{"formula": "SnO2", "sg": "Pbca", "xc": "GGA-PBEsol", "bulk modulus [GPa]": 166, "expt.": "SnO2 (P42/mnm): bulk modulus = 205 GPa"}
{"formula": "CsSnI₂Br", "sg": "#47", "xc": "PET-MAD-S 1.6 (machine-learned potential)", "bulk modulus [GPa]": 17}
{"formula": "In₄MnPd₅", "sg": "#123", "case": "cell parameters taken from Mg₄MnPd₅", "xc": "GGA-PBEsol", "bulk modulus [GPa]": 212}
{"formula": "Ba₃La₆Fe₂Co", "sg": "#162", "xc": "GGA-PBEsol", "bulk modulus [GPa]": 22}
{"formula": "Cd3ZnSe4", "sg": "R3m", "xc": "GGA-PBEsol", "bulk modulus [GPa]": 54}
{"formula": "W2Co3PtNi2", "sg": "Pmm2", "case": "on the lattice of Fe2Co3PtNi2", "xc": "GGA-PBEsol", "bulk modulus [GPa]": 390}
{"formula": "Na₃CaYS₄", "sg": "#215", "xc": "GGA-PBEsol", "bulk modulus [GPa]": 42}
{"formula": "Co₄Cu₅Ni", "sg": "#10", "xc": "EAM (force field)", "bulk modulus [GPa]": 146}
{"formula": "Hg₂ZnO₃", "sg": "#36", "xc": "GGA-PBEsol", "bulk modulus [GPa]": 107}
{"formula": "GeHfO₃", "sg": "#160", "xc": "HSE06 hybrid DFT", "bulk modulus [GPa]": 134}
{"formula": "Sr₂Ni₂As₂N", "sg": "#12", "xc": "SevenNet-l3i5 (machine-learned potential)", "bulk modulus [GPa]": 61}
{"formula": "Mg₂ZnSnO₄", "sg": "#12", "xc": "MACE-MPA-0 (machine-learned potential)", "bulk modulus [GPa]": 62}